Cu4Zn3Ga in P4/mmm
functional: r2SCAN meta-GGA
formation energy: -0.10 eV per atom

ZnMnAl₄Se₈ in P4̄
functional: r²SCAN+rVV10
formation energy: -0.98 eV per atom

Ti2CN in R-3m
functional: r²SCAN, for the best-conducting or the mean polarisation
remark: above a zero of ε1 at 1.72 eV that is too damped to count
lowest plasmon excitation energy (polarization-averaged or polarized along the best-conducting direction): 12.21 eV

Zr₂Ga (103) in I4/mcm
functional: r2SCAN meta-GGA
WF: 3.63 eV

TiNb₃O₆ in R3̄
functional: r2SCAN meta-GGA
volume: 13.1 Å³/atom

spinel Ho₂CdS₄
functional: Boltzmann equation in r²SCAN+rVV10
off-diagonal fraction κ_OD/κ_L at 300 K (BTE, r2SCAN): 3.20 %
lattice thermal conductivity anisotropy ratio κ_max/κ_min at 300 K (BTE, r2SCAN): 1.00
κ_lat along the lowest-conductivity axis (T = 300 K, BTE, r²SCAN): 5.98 W m⁻¹ K⁻¹
⟨Γ/ω⟩ (phonon BTE, r2SCAN, 300 K): 1.70 %
isotropically averaged lattice contribution to the thermal conductivity at 300 K (vdW-corrected r2SCAN): 5.98 W m⁻¹ K⁻¹

ScSbSe in P4/nmm
functional: r²SCAN+rVV10
modulus of rigidity: 42 GPa
Young's modulus (Y): 103 GPa

LaCrTeO₆ (101̄2) in P3̄1c
functional: r2SCAN meta-GGA
ionization potential (IP): 4.80 eV

copper(I) orthovanadate in I4̄2m
functional: r²SCAN+U
formation energy: -1.34 eV per atom

Pd8Ge in I4/mmm, (411) surface
functional: r²SCAN+rVV10
WF: 5.00 eV

ordered Ga₀.₅Al₀.₅N in P3m1
functional: r2SCAN meta-GGA
r2SCAN electron-phonon coupling constant λ at a doping of 0.1 holes per atom: 0.23
logarithmic average phonon frequency ω_log at 0.1 holes per atom in r2SCAN: 35.4 meV
r2SCAN-based critical temperature for superconductivity in anisotropic theory under p-type doping of 0.1 holes per atom: 0.0 K
SC transition temperature (r2SCAN, hole-doped, 0.1 h⁺/atom): 0.0 K

YAlN₂ in Pmc2₁
functional: Boltzmann equation in the hybrid HSE06
off-diagonal fraction κ_OD/κ_L at 300 K from phonon Boltzmann transport at the HSE06 level: 1.00 %
ratio of maximum to minimum directional lattice thermal conductivity at 300 K from the Boltzmann transport equation with HSE06: 2.56
HSE06 Boltzmann-transport lattice thermal conductivity κ_l along the poorest-conducting direction at 300 K: 12.24 W m⁻¹ K⁻¹
average phonon linewidth-to-frequency ratio at 300 K from the Boltzmann transport equation with HSE06: 1.00 %
HSE06 lattice thermal conductivity κ_lat at 300 K, averaged over x, y and z: 22.1 W m⁻¹ K⁻¹

Rb₂Tl₂Br₅ in Ima2
functional: r²SCAN+rVV10
degree of current spin polarization (negative when minority-spin dominated): 0.00 %
root-mean-square Fermi speed ⟨v_F²⟩^(1/2): 6.34 10⁵ m/s
minimum plasma energy ħω_p over all directions: 0.63 eV
ρλ: 102.1 10⁻¹⁶ Ω m²
resistivity–mean free path product along the most favorable axis: 67.1 10⁻¹⁶ Ω m²
ρλ along the worst axis: 791.8 10⁻¹⁶ Ω m²

dysprosium trichloride in C2/m
functional: HSE06 hybrid DFT
remark: 4f levels left out
calculated band gap: 5.96 eV

Sr₆MnSc(BO₃)₆ in P1̄
functional: r²SCAN+U
bulk modulus B_0: 93 GPa

Al₃Si in Pm3̄m
functional: r²SCAN+rVV10
modulus of rigidity: 22 GPa
Young's modulus (Y): 60 GPa